Simulation summary

crystal  symmetry  system  theory  remark  result  observed
Cs<sub>2</sub>LiLaF<sub>6</sub>  #225  -  r²SCAN  -  density 4.827 g/cm³; mean distance to the nearest neighbour 2.380 Å; lattice constant a 8.977 Å; mean distance from the F site to its 2 nearest neighbours 2.244 Å  -
anatase-type SnO<sub>2</sub>  -  -  GW (G0W0 from PBEsol)  -  calculated smallest direct gap 3.583 eV  SnO2 (rutile, P42/mnm): band gap 3.5 eV
4H-Si  -  ε<sub>biax</sub> = +3% in the (11-20) plane  PBE  -  calculated smallest direct gap 1.030 eV  unstrained Si (phase not stated): smallest direct gap 3.4 eV (4.2 K, at the Γ point)
La2TiVO6  Fm-3m  -  PET-OMat-S (machine-learned potential)  -  lowest optical phonon at the zone centre (negative if imaginary) -219.4 cm⁻¹  -
FeAu<sub>2</sub>Ni  #123  -  PBE  not the ground state  net magnetic moment 0.9 μB per atom  -
GaAlBi2  P3m1  -1.5% uniaxial strain along [0001]  PBE  -  density of states within about 0.2 eV of the Fermi level 0.043 states/eV per atom; energy relative to the unstrained cell 1.781 meV/atom; uniaxial stress, positive in tension -1.113 GPa  -
Mg<sub>2</sub>Pb<sub>4</sub>S<sub>5</sub>Se  #156  -  PET-OMat-S (machine-learned potential)  -  volume 32 Å³ per atom  -
Cu<sub>3</sub>Se<sub>2</sub>Te  #156  -  PBE  -  density of states within about 0.4 eV of the Fermi level 0.357 states/eV per atom  -
WMo<sub>3</sub>O<sub>12</sub>  -  2D slab  revPBE  doubtful  work function 7.8 eV  -
In<sub>3</sub>Sb  #25  ε<sub>biax</sub> = -1.2% in the (100) plane  r²SCAN  -  calculated band gap 0.0 eV  -
K3Na3Cu6As4  Cm  -2.25% biaxial strain in the (001) plane, other dimensions held  PET-OMat-S (machine-learned potential)  -  energy relative to the unstrained cell 4.340 meV/atom; mean in-plane stress, positive in tension -1.458 GPa  -
tetragonal Ruddlesden-Popper Sr<sub>3</sub>Hf<sub>2</sub>O<sub>7</sub>  -  pressure: 3 GPa  r²SCAN  -  hole mass (harmonic mean over directions) 1.379 m_e  -
Ba2TiSnO6  P4/mmm  -  PET-OMAD-S (machine-learned potential)  -  volume 13 Å³ per atom  -
L12 PtNi<sub>3</sub>  -  cell parameters taken from PtCu<sub>3</sub>  PBEsol  -  net magnetic moment 0.6 μB per atom  unstrained PtNi3 (Cu3Au type (L1_2), ordered, Pm-3m): saturation moment per atom 0.38 μB (annealed, ordered; extrapolated to 0 K)
Cs<sub>2</sub>MoNaF<sub>6</sub>  #225  -  PBE  -  lowest optical phonon at the zone centre (negative if imaginary) 67.89 cm⁻¹  -
Ba2ZrNbO6  P4/mmm  -  MACE-MPA-0 (machine-learned potential)  -  lowest optical phonon at the zone centre (negative if imaginary) 72.59 cm⁻¹  -
W  Im-3m  -  r²SCAN  -  density of states within about 0.2 eV of the Fermi level 0.393 states/eV per atom; mean Fermi velocity 8.689 10⁵ m/s  -
Fe2PBr  P4mm  spins alternating (001) planes  PBE+D3(BJ)  -  volume 18 Å³ per atom  -
TiSn<sub>2</sub>Se<sub>6</sub>  #164  -  r2SCAN+rVV10  doubtful: the gap is so narrow that the bands may be crossed or inverted  calculated smallest direct gap 0.446 eV  -
InGa3Te4  P3m1  -2% uniaxial strain along [1-100]  PBE+D3(BJ)  -  volume 31 Å³ per atom  -
Sn<sub>4</sub>Ge<sub>9</sub>Si<sub>3</sub>  #156  -1.5% [0001] uniaxial strain  PBEsol  -  lattice constant a 4.143 Å; lattice constant c 26.72 Å; density 5.071 g/cm³; mean distance to the nearest neighbour 2.476 Å; shortest distance from Si to its first shell of neighbours 2.387 Å; longest distance from Si to its first shell of neighbours 2.553 Å  -
YZnGaO<sub>4</sub>  #160  -  SevenNet-0 (machine-learned potential)  -  shear modulus (Hill average) 51.26 GPa; Young's modulus (Hill average) 137.8 GPa; elastic constant C11 210.0 GPa; elastic constant C12 112.7 GPa; elastic constant C13 120.9 GPa; elastic constant C33 201.2 GPa  -
WMoS4  P-6m2  at 4 GPa  PBE+D3(BJ)  -  static dielectric constant 13  -
CdS  P63mc  on the lattice of CdSe  HSE06  -  calculated band gap 1.6 eV  unstrained CdS (wurtzite, P63mc): band gap 2.42 eV (at Γ)